DFT results

* hexagonal Ge1 Ir1 Mg1 (P-62m, no. 189), Al substitutional on Ge (next to 3 Ir and 6 Mg), on 1 of 9 sublattice sites: SevenNet-0 (machine-learned potential) substitution energy -0.2 eV